DFT results

Crystal & Case & Method & Remark & Shortest Ni–Ni bond length [Å] & Largest bond length d(Ni–Ni) [Å] & Bond length between surface Ni and adsorbate Cl [Å] \\
\hline
pristine Ni(111) & surface Ni atom (bonded to 9 Ni, and to Cl of the adsorbate; level with the adsorbate-free surface's top heavy atom; one of 3 alike) beside reacted MoO2Cl2 (split into ClMoO2 (on Ni) and Cl (on Ni)), at a coverage of 1.20/nm² & r2SCAN+rVV10 & other products may be lower & 2.41 & 2.51 & 2.28 \\